formula; space group; system; functional; remark; electron affinity χ [eV]
stetindite (cerium(IV) silicate); -; (110) facet, 9.9 Å thick; HSEsol; -; 5.1
Y2CBr2; R-3m; two-dimensional structure, 2L; DFT-LDA; -; 5.1
In3Ga2P3Sb2; Cm; (010) facet, 8.4 Å thick; HSE06 hybrid DFT; -; 3.7
thallium oxychloride (TlOCl); -; S replacing Cl (S_Cl) in a sheet, site fraction 1/8; r2SCAN+rVV10; doubtful; 6.7
lithium aluminum selenide (LiAlSe2); Pna21; (010) facet, 4.1 Å thick; HSE06 hybrid DFT; -; 2.9
Ge4S2SeTe; R3m; (11-20) facet, 9.8 Å thick; r2SCAN meta-GGA; -; 4.1
SnSi6C; Cm; (010) surface, 3.6 Å film; TPSS; -; 4.2
Al3BN2P2; P3m1; (11-20) facet, 8.2 Å thick; GGA-PBEsol; -; 3.8